When the reaction P-O + H2 → P-H + H-O of one molecule with one P-O bond in BPSG (Si28B6P4O75 model, Si:B:P = 14:3:2) (at one 1.58 Å bond picked for a low transition state, with the attacked P bonded to 4 O, and the leaving O to 1 P and 1 Si at an angle of 122° to the bond, with the molecule beside it, before it reacts) is calculated with r2SCAN+rVV10 (remark: the glass is a bond-switching model), the Bader charge on the attacked P atom is 3.74 e, the Bader charge of the leaving oxygen is -1.59 e, the net Bader charge on the reacting molecule's attacking H is 0.00 e and the net Bader charge on the transferring H is 0.00 e.
We ran r2SCAN+rVV10 on the reaction P-O + NH3 → P-NH2 + H-O of one molecule with one P-O bond in phosphosilicate glass with one P to eight Si (modelled as Si32P4O74) (at one 1.58 Å bond picked for a low product, with the attacked P bonded to 4 O, and the leaving O to 1 P and 1 Si at an angle of 147° to the bond, before the molecule comes) (remark: the glass is a bond-switching model) and found that its Bader charge on the attacked P atom is 3.76 e and its Bader charge of the leaving oxygen is -1.60 e.